[BEEF-vdW] FeRh4 [I4/mmm] (remark: not the ground state): net magnetic moment μ = 0.58 μ_B/atom
[HSE06] MgMn2F6 [R-3], (0001) surface, 10.1 Å film: net magnetic moment μ = 1.11 μ_B/atom
[r2SCAN] Co3Ni [Pmmn], (100) facet, 11.9-Å-thick slab: net magnetic moment μ = 1.54 μ_B/atom
[PBEsol] RhCo2Ni [I4/mmm], (100) facet, 3.6-Å-thick slab: net magnetic moment μ = 1.42 μ_B/atom
[LDA] SrMnSi [P4/nmm], (100) facet, 5.9-Å-thick slab: net magnetic moment μ = 0.56 μ_B/atom
[HSE03] Mn2GaGe [I4mm]: net magnetic moment μ = 1.84 μ_B/atom
[r²SCAN+rVV10] strontium cobalt tungstate [I4/m] (remark: not the ground state): net magnetic moment μ = 0.30 μ_B/atom
[PBEsol] Ca4MgCo3S8 [Fmm2]: net magnetic moment μ = 0.10 μ_B/atom
[HSE06] RuIrCo4 [Amm2], (010) facet, 5.2-Å-thick slab: net magnetic moment μ = 1.70 μ_B/atom
[HSE06] TaFe [Pm-3m]: net magnetic moment μ = 0.51 μ_B/atom
[rVV10] VP2S6 [R3], 2D sheet, 2-layer slab: net magnetic moment μ = 0.11 μ_B/atom
[r2SCAN] CrN2 [P-6m2], (11-20) surface, 9.4 Å film (remark: doubtful): net magnetic moment μ = 0.19 μ_B/atom